{"formula": "MoO2Cl2 adsorbed on the Mo(110) surface precovered with 8.0 × 10^14 Cl atoms/cm²", "case": "1.12 nm² surface supercell", "xc": "r2SCAN+rVV10//rev-vdW-DF2", "remark": "the same calculation in rev-vdW-DF2 missed its lab check on clean surfaces; the layer rearranges into a higher form than its reference, and a lower one may exist", "E_ad (negative = bound) [eV]": -2.00}
{"formula": "GaP", "case": "F-for-P substitution (FP), q = 0, F displaced into an interstitial–vacancy-like geometry, n_def = 1 × 10²⁰ cm⁻³", "xc": "PBEsol (partly with r2SCAN force constants) + T-matrix and Boltzmann transport", "remark": "the same calculation in r2SCAN missed its lab check; rough, as an atom is too loosely held to be harmonic", "relative lowering of the 300 K lattice thermal conductivity [%]": 70, "Δ(1/κ) at 300 K [m K/kW]": 24}
{"formula": "orthorhombic Hf0.5Zr0.5O2(100) film on an amorphous SiO2 substrate", "case": "O atom (bonded to 2 Si at 1.62 Å with an angle of 160°; 4.9 Å from the defect's centre; 5.3 Å into the amorphous SiO2 from the interface) at an O vacancy (charge 0; 3.3 Å into the amorphous SiO2 from the interface) in a stack", "xc": "PBEsol ΔSCF on HSE06 geometries", "remark": "atoms' shifts narrowly missed their lab check; one small model of the interface; the alloy is an ordered stand-in; includes this model's interface dipole", "core-level O 1s binding-energy shift (relative to the mean line inside the orthorhombic Hf0.5Zr0.5O2 without the defect) [eV]": 1.97, "initial-state part of the O 1s shift (relative to the mean line inside the orthorhombic Hf0.5Zr0.5O2 without the defect) [eV]": 0.25, "screening part of the O 1s XPS chemical shift, measured from the mean line position within the orthorhombic Hf0.5Zr0.5O2 with the defect absent [eV]": 1.72}
{"formula": "single Au atom on unsupported pristine monolayer hexagonal BN at 6% equibiaxial tensile strain", "xc": "rev-vdW-DF2 on r2SCAN+rVV10 geometries", "remark": "not checked against measurements", "permeation barrier across the sheet, referenced to the landing site [eV]": 5.71}
{"formula": "Sc adsorbed on free-standing single-layer h-BN", "xc": "rev-vdW-DF2", "remark": "the electrons may not be bound; the conduction band edge is a weakly bound state; such values missed their lab check", "E_c − ε(0/−1) [eV]": -0.04}
{"formula": "amorphous InGaZnO4 with 6.9 OH per nm²", "case": "Si atom (bonded to H and 3 Cl, and to O of the surface) of intact adsorbed SiHCl3, coverage 0.86 per nm²", "xc": "PBEsol ΔSCF on r2SCAN+rVV10 geometries", "remark": "not checked against measurements; one small patch, and a learned potential made the glass; the surface is metastable, as it has a lower form; at best metastable, as a reacted form is lower; a bond of the surface opens", "Si 2p3/2 core-electron binding energy shift (ΔCEBE) from Si attached to H and 3 Cl in gaseous SiHCl3 [eV]": -2.35}
{"formula": "one K atom on substrate-free monolayer 1H-MoS2 with a Mo-centred vacancy including three of its first-shell S atoms (cut from the top face)", "xc": "HSE06+rVV10 on r2SCAN+rVV10 geometries", "remark": "not checked against measurements", "ΔE‡ for downward passage through the sheet, relative to the landing site on the upper face [eV]": 3.23, "through-sheet diffusion barrier from below, starting at the landing site [eV]": 3.23}
{"formula": "gaseous ZrH2Cl", "case": "name: chlorodihydridozirconium", "xc": "PBE0-D3(BJ)//ωB97X-D3(BJ)", "remark": "not checked against measurements; a ground state's spin is unsure", "vertical electron detachment energy of the anion [eV]": 1.29}
{"formula": "N2H4 adsorbed on a (0001) ruthenium surface already carrying 1.9 acetylacetonate groups per square nanometer", "case": "1.59 nm² cell, acac: acetylacetonate", "xc": "optB88-vdW//rev-vdW-DF2", "remark": "the same calculation in rev-vdW-DF2 missed its lab check on clean surfaces; the clean surface's cell may differ in width", "E_ads − E_ads(clean surface), positive if weaker [eV]": -0.64}
{"formula": "short-circuited SrRuO3/PbTiO3/SrRuO3 (001) capacitor with a tetragonal P4mm film and SrO-terminated electrodes", "case": "17 cation planes thick, ending in TiO2, cubic perovskite SrRuO3 strained to fit the film, abrupt single-domain model, with Hf in place of all the outermost cations at its top interface, polarized toward the top interface, at the interface that the polarization points away from", "xc": "r2SCAN+rVV10", "remark": "not checked against measurements", "areal density of Ti(film)–Sr(electrode) contacts [per nm²]": 26.6, "d_min(Ti_film–Sr_electrode) [Å]": 3.36, "average Ti(film)–Sr(electrode) contact distance [Å]": 3.36, "areal density of Pb(film)–Sr(electrode) contacts [per nm²]": 6.6, "d_min(Pb_film–Sr_electrode) [Å]": 4.03, "average Pb(film)–Sr(electrode) contact distance [Å]": 4.03}
{"formula": "the reaction 2 CoCp2(g) + 9 AlH3(N(CH3)3)(g) → Co2Al9(s) + 9 N(CH3)3(g) + 10 C2H4(g) + 7/2 H2(g)", "xc": "optB88-vdW//rev-vdW-DF2", "remark": "this method missed its lab check, putting depositions too far uphill", "E_elec(products) − E_elec(reactants) [eV]": -3.40, "Gibbs free energy of reaction at 200 °C and 1 bar partial pressure of each gas [eV]": -10.15, "Gibbs free energy of reaction at 300 °C and 1 bar partial pressure of each gas [eV]": -11.74, "Gibbs free energy of reaction at 400 °C and 1 bar partial pressure of each gas [eV]": -13.30}
{"formula": "Cu in place of one Al atom 5.3 Å below the Al-terminated Al3Ta(110) surface", "xc": "rev-vdW-DF2", "h_Cu above the clean-surface top atomic plane [Å]": -5.38, "distance of Cu from the ideal lattice position [Å]": 0.04, "closest copper–aluminum contact distance [Å]": 2.62, "closest copper–tantalum contact distance [Å]": 2.89, "net Bader charge of Cu [e]": -0.88, "maximum relaxation distance of any host atom [Å]": 0.12}